DFT results

Formula  Case  Method  Remark  Minimum O(molecule)–H(surface) distance [Å]  Height of the precursor Mo atom above the topmost heavy atom of the undisturbed layer [Å]  sum of the Bader net atomic charges over the adsorbed molecule [e]
a-Si$_{3}$N$_{4}$ with 4.3 NH$_{2}$/nm² and 4.3 NH/nm²  Mo(CO)6 adsorbed on a full inhibitor layer of HCOOH (bound by HCOOH + NH2* → CHO2* + NH3; 4.3 per nm²), less one molecule per cell,, 1.16 nm² cell  r2SCAN+rVV10  one patch of a glass that a learned potential made; the slab has a lower form  2.30  2.1  -0.02
a-SiO$_{2}$ (4.1 OH/nm²)  Mo(CO)6 adsorbed on a full inhibitor layer of 1,3-dimethylimidazol-2-ylidene (bound by IMe + H* → C5H9N2*; 0.7 per nm²), 1.45 nm² cell  r2SCAN+rVV10  one patch of a glass that a learned potential made; the slab has a lower form  2.04  2.0  -0.01